First-principles data

RPBE predicts that a sheet of HfSSe [P3m1] (4 layers) (remark: doubtful) has an E$_{vac}$ − E$_{VBM}$ of 5.60 eV. LAK gives HfTaNb$_2$C$_4$ [Cmmm, orthorhombic] a DOS within ~0.4 eV of E$_F$ of 0.298 states/eV per atom. PBEsol predicts that an arsenic atom occupying a selenium lattice site (site 1 of 3) in aluminum selenide [Cc, monoclinic] (sublattice concentration 1/18) has a net magnetic moment of the simulation cell (spin only) of 1 μ_B and a largest local magnetic moment (spin contribution) of 0.323 μ_B. r2SCAN predicts that a neutral O interstitial in anatase TiO2 [I41/amd] (30-atom cell, O-rich) (remark: doubtful: it includes the strain energy of another functional's geometry) has an energy of formation of 1.40 eV. r2SCAN gives a phosphorus atom occupying a germanium lattice site in ordered Sn$_{0.5}$Ge$_{0.5}$ [P$\bar{3}$m1, trigonal] (sublattice concentration 1/18) a substitution energy E$_{sub}$ of 0.57 eV. PBE predicts that rock-salt ZnO [Fm-3m] has a calculated energy band gap of 0.65 eV. Experiment gives ZnO (wurtzite, P63mc) a band gap of 3.37 eV. optB88-vdW gives a neutral C vacancy in SiC [P63/mmc] (48-atom cell) (remark: doubtful) a DOS within ~0.4 eV of E$_F$ of 0.051 states/eV per atom. PBEsol predicts that AuCuSn$_2$ [P$\bar{6}$m2, hexagonal] has a DOS within ~0.2 eV of E$_F$ of 0.340 states/eV per atom, a polycrystalline shear modulus in the Voigt-Reuss-Hill approximation of 30.26 GPa, an E$_{VRH}$ of 81.82 GPa, a C11 of 121.5 GPa, a C12 of 88.54 GPa and a C13 of 60.13 GPa. LDA predicts that RuRhAl$_2$ [P4/mmm, tetragonal] (remark: doubtful: the average over energy may be far from the value at the Fermi level itself, and can even change the other way) has a DOS within ~0.4 eV of E$_F$ of 0.497 states/eV per atom. LDA gives SnPb$_3$SeS$_3$ [Pm$\bar{3}$m, cubic] a bulk modulus B$_0$ of 65 GPa. LDA predicts that NbWSe$_3$Te [P3m1, trigonal] (remark: doubtful: the average over energy may be far from the value at the Fermi level itself, and can even change the other way) has a DOS within ~0.4 eV of E$_F$ of 0.486 states/eV per atom. HSE06@PBE gives SnSi$_5$(11$\bar{2}$0) surface [P3m1, trigonal] (6.0-Å-thick slab passivated with hydrogen) an EA of 3.13 eV. PBEsol predicts that ordered Hf$_{1.5}$Ti$_{0.5}$N [Amm2, orthorhombic] has an E$_f$ of -1.35 eV/atom. MACE-MPA-0+D3(BJ) (machine-learned potential) predicts that a neutral chlorine vacancy (next to 6 K) in ordered Cs$_{0.25}$K$_{0.75}$Cl [Pm$\bar{3}$m, cubic] (32-atom supercell, referenced to the pure elements) has an energy of formation of 4.39 eV. PBEsol gives ordered Cs$_{0.25}$K$_{0.75}$F [Pm$\bar{3}$m, cubic] an average volume per atom of 21.2 A^3/atom. PBEsol predicts that ordered Sn$_{0.5}$Si$_{0.5}$O$_2$(010) surface [Cmmm, orthorhombic] (6.4 Å thick layer) has a surface energy γ of 1.06 J/m^2.